Crystal	Space group	Case	Method	Density of electronic states g(E) within roughly 0.2 eV on either side of the Fermi level [states/eV per atom]	Mean carrier speed at the Fermi energy [10⁵ m/s]
MoVP2	Imm2	on the lattice of NbVP2	GGA-PBE	0.586	3.344